We ran GGA-PBEsol on K2PtS2 [No. 71] (remark: without LO-TO splitting) and found that its highest phonon wavenumber at q = 0 (without LO–TO splitting) is 351 cm^-1.

We ran LDA on D022 tantalum trialuminide [No. 139] (under +2.25% shear between [100] and [001]) and found that its mean density of states in a window of roughly ±0.2 eV centred on E_F is 0.163 states/eV per atom, its mean Fermi velocity ⟨v_F⟩ is 3.262 10⁵ m/s, its strain-induced change in total energy is 2.726 meV atom⁻¹ and its shear stress σ_s is 2.548 GPa.